* 30-nm-thick germanium film containing 1×10²⁰ gallium atoms/cm³ on a wafer with 1×10¹⁷ phosphorus atoms/cm³ after heat treatment at 700 °C for 26 seconds: VASP (r2SCAN) with the Fermi model active dopant concentration at the surface 10.0 10¹⁹ cm⁻³